Computed values

## strontium zirconium nitride Sr4ZrN4 in P-1, no. 2, no spin
r²SCAN results
volume: 20 Å³/atom

## CuFe2O4 in Imma
r2SCAN+U results
volume: 11 Å³/atom

## LiAlHO in P2/m
r2SCAN+rVV10 results
volume: 11 Å³/atom

## indium tantalum oxide In2Ta2O5 in Immm, no. 71
r²SCAN results
volume: 18 Å³/atom

## Zr5CSb3 in P6_3/mcm, no. 193
r²SCAN results
volume: 20 Å³/atom

## yttrium chromium molybdenum nitride YCrMoN4 in Pmmn, no. 59
r²SCAN results
volume: 11 Å³/atom

## intermetallic CrRu2Rh2 in Cmcm, no. 63
r²SCAN results
volume: 13 Å³/atom

## intermetallic Mn3Ni4Ga in P4/mmm, no. 123
r²SCAN results
volume: 12 Å³/atom